Simulation summary

Within r2SCAN molecular dynamics, the recoil ejection of SiF from the surface of clean Si(100)-p(2×2) buckled-dimer surface after addition of 0.8 HF per nm² (T = 0 K, supercell area 1.18 nm², one trajectory following a 8.317 eV outward normal recoil of the whole SiF species, with its Si atom 1.49 Å deeper than the topmost atom and 3 Si–Si bonds to the surface) is found to have a F_restoring on SiF at t = 8.8 fs of 3.27 eV/Å, a F_restoring on SiF at t = 19.3 fs of 4.32 eV/Å, a F_restoring on SiF at t = 31.3 fs of 2.38 eV/Å, a F_restoring on SiF at t = 44.8 fs of 1.28 eV/Å, a F_restoring on SiF at t = 61.3 fs of 1.27 eV/Å and a F_restoring on SiF at t = 80.8 fs of 1.09 eV/Å.